Calculated properties

CoHCl* + H* → CoCl* + H2* on Co(0001) | harmonic transition-state theory on optB88-vdW//rev-vdW-DF2 (remark: the same calculation in rev-vdW-DF2 missed its lab check on barriers; only an estimate, as no saddle converged) | log₁₀(k1/s⁻¹), forward step, per site with θ = 1 for each adsorbed reactant, T = 200 °C 3.4 | log₁₀(k1/s⁻¹), forward step, per site with θ = 1 for each adsorbed reactant, T = 300 °C 5.3 | log₁₀(k1/s⁻¹), forward step, per site with θ = 1 for each adsorbed reactant, T = 400 °C 6.7 | lg(k_rev/s⁻¹) at 300 °C, site-normalised, unit coverages 10.9
amorphous organosilicate dielectric (SiCOH) containing one -CH3 group per silicon atom (simulated as Si22C22O33H66), reaction Si-O + H2 → Si-H + H-O of one molecule with one Si-O bond, at one 1.63 Å bond picked for a low transition state, with the attacked Si bonded to 3 O and 1 C, and the leaving O to 2 Si at an angle of 132° to the bond | transition-state theory on r2SCAN+rVV10 (remark: not checked against measurements; the glass is a bond-switching model; may be several orders of magnitude too high; no tunnelling or back reaction) | base-10 logarithm of the unimolecular rate constant in s⁻¹ for reaction of the pre-reactive complex at 25 °C -33.5 | log₁₀ of the pseudo-first-order rate constant per bond in s⁻¹, in equilibrium with gas at 1 bar and 25 °C -35.5
a-SiO2 slab with 4.1 surface OH per nm², reaction O-[C3H9Si]* + Ru(dmpd)2 → O-Ru(dmpd)* + [C3H9Si]dmpd (Ru(dmpd)2 = bis(2,4-dimethylpentadienyl)ruthenium) at a full inhibitor layer of (dimethylamino)trimethylsilane (bound by SiMe3(NMe2) + H* → SiC3H9* + C2H7N; 2.8 per nm²), less one molecule per cell,, 1.45 nm² cell | HSE06-D3(BJ)//r2SCAN+rVV10 (remark: not checked against measurements; from a constrained structure, not a true saddle; one patch of a glass that a learned potential made; the slab has a lower form) | energy of the transition state with respect to the separated reactants 2.14 eV | activation barrier relative to the adsorbed state 2.96 eV
Si, substitutional Ga adjacent to substitutional Ga, charge -1, spin 1/2, about D3d symmetry, nucleus: Si with 4 Si at 2.36 Å, 6.54 Å from the atom with the most spin, mean of 6 alike | r2SCAN on HSE06 geometries | net unpaired spin inside the atomic Voronoi polyhedron 0.002 electrons
Si impurity at the Σ5 (310)[001] symmetric tilt grain boundary in face-centered cubic Cu, substituting for Cu 1.6 Å from the boundary plane, one solute atom per 0.81 nm² | r²SCAN (remark: this method missed its lab check) | energy of the segregated solute minus that of the solute on a substitutional site in bulk Cu -0.05 eV
isolated neutral Ar–Ni atom pair, lowest electronic state found | scalar-relativistic r2SCAN | energy of the next electron configuration found above the lowest at 2.4 Å separation 0.16 eV | energy of the next electron configuration found above the lowest at 2.6 Å separation 0.12 eV | energy of the next electron configuration found above the lowest at 2.8 Å separation 0.08 eV
CHCHCHCC(ads) on CoSi2(111) with Si termination and a precoverage of 16.1 Si/nm², 1.12 nm² cell | RPBE//rev-vdW-DF2 (remark: the same calculation in rev-vdW-DF2 missed its lab check on clean surfaces) | energy of formation from CH4(g) and H2(g) 8.91 eV | ΔE_ads relative to the clean surface (positive = weaker adsorption) 0.73 eV
amorphous SiBCN with 8 at.% H (Si28B24N54C8H10 model), reaction Si-C + H2O → Si-OH + H-C of one molecule with one Si-C bond, at one 1.9 Å bond picked as typical, with the attacked Si bonded to 2 N and 2 C, and the leaving C to 2 B and 2 Si at angles of 95°, 115° and 130° to the bond, at the transition state | r2SCAN+rVV10 (remark: the glass is a bond-switching model; other bonds change too; the attacked bond doesn't fully break) | imaginary-mode wavenumber with the rest of the host held rigid 1095 1/cm | distance between the attacked Si and the leaving C 2.02 angstrom | Si···O separation of the attacked centre and the guest molecule's O 2.42 angstrom | O–H distance (O from the molecule, H the transferred atom) 1.33 angstrom | separation between the departing carbon and the hydrogen being transferred 1.38 angstrom
AlN(10-10), with one NH2 on each top Al and one H on each top N, band of the Al-N stretch of NH2 bonded to Al (mixed with the motion of the slab's own bonds; 2 modes per cell) at the reacting site before the step N-H* + HfCl4 → N-HfCl3* + HCl, 0.9 nm² cell | GGA-PBEsol (remark: not checked against measurements) | IR intensity per cell from the dynamic dipole normal to the surface 0.2 km/mol
the gas-phase dissociative ionization e⁻ + SnMe2(OH) → SnMe(OH)⁺ + CH3 + 2 e⁻ | PBE0-D3(BJ)//ωB97X-D3(BJ) (remark: not checked against measurements) | thermodynamic energy threshold E_thr at 0 K 9.41 eV
lanthanum-doped wurtzite Al0.75Sc0.25N (8.33% of cation sites), (0001) film at +3% biaxial strain, one quasi-random Al32Sc12La4N48 cell | r2SCAN+rVV10 (remark: not checked against measurements) | static dielectric constant perpendicular to c at fixed strain 11.33 | static relative permittivity εr along c at constant strain 17.10
first intermediate in the aqueous cleavage of the Ge-O bond of Ge(OH)3-OGe(OH)3 (a cluster model of GeO2) by HF2⁻ with NH4⁺, 3 further explicit waters, etchant at 1 mol/L, its parts already together, associative path; at this point: adduct | B3LYP-D4/C-PCM | internuclear distance of the scissile Ge–O bond to the leaving group 1.935 angstrom | d(Ge–F) of the new bond 1.856 angstrom | angle between the newly bound group and the leaving group at the reaction center 179 °
transition state of the gas-phase reaction Mo(MeCp)(CO)(NO) + HOSiH2OSiH2OH → MoH(OSiH2OSiH2OH)(MeCp)(CO)(NO), singlet path; second reactant: a molecular model of a pair of neighbouring silanols; surface modeled: silica | ωB97X-D3(BJ) | imaginary-mode wavenumber (magnitude) 1338 1/cm | C–H bond length (additional bond between the reactants) 1.72 angstrom | MBO of the extra C–H bond between the two reactants 0.21 | overall charge on the first reactant's atoms by Hirshfeld (stockholder) partitioning 0.22 e
monoclinic P21/c polymorph of ZrO2 doped with yttrium (6.25% of metal sites, each cation plane normal to the polar phase's b axis filled before the adjacent one is started) and compensated by oxygen vacancies (1.56% of oxygen sites), stress-free, Zr30Y2O63 cell | HSE (remark: not checked against measurements) | calculated band-gap energy (counting any defect levels) 5.2 eV
a-Al2O3 slab with 7.2 surface OH per nm², reaction O-H* + AlMe2(OiPr) → O-AlMe2* + iPrOH (AlMe2(OiPr) = isopropoxodimethylaluminium) at a full inhibitor layer of aniline (bound by aniline + OH* → C6H6N* + H2O; 4.5 per nm²), 1.11 nm² cell, gas at 10 Pa | transition-state theory on ωB97M-V//r2SCAN+rVV10 (remark: not checked against measurements; a higher saddle may lie on the way; one patch of a glass that a learned potential made; the slab has a lower form; with estimated vibrations) | log10(net TOF / s⁻¹) at 150 °C, without competing reactions -26.2 | log10(net TOF / s⁻¹) at 250 °C, without competing reactions -21.7 | log10(net TOF / s⁻¹) at 350 °C, without competing reactions -18.6
reaction Ir(EtCp)(cod)(g) + 81/2 O3(g) → Ir(s) + 15 CO2(g) + 81/2 O2(g) + 21/2 H2O(g), cod: 1,5-cyclooctadiene | optB88-vdW//rev-vdW-DF2 (remark: this method missed its lab check, putting depositions too far uphill) | ZPE-uncorrected reaction energy (electronic energies only) -139.12 eV | ΔG_rxn (200 °C, each gas at 1 bar) -155.71 eV | ΔG_rxn (300 °C, each gas at 1 bar) -159.31 eV | ΔG_rxn (400 °C, each gas at 1 bar) -162.82 eV